compound  symmetry  theory  computed lowest direct bandgap [eV]
HfSi₃O₈  Cmmm  HSE06@PBE  5.380
Ba₃Sc₂O₅F₂  I4/mmm  PBEsol  4.165